{"formula": "ErPdGa2 intermetallic", "sg": "Cmcm, #63", "case": "(010)-oriented surface", "xc": "PET-MAD, on structures that it relaxed and DFT didn't", "remark": "on (010), nearest to Er and Ga", "MLIP energy of adjacent coadsorbed CH4 fragments (MLIP-relaxed structures) [eV]": 0.40}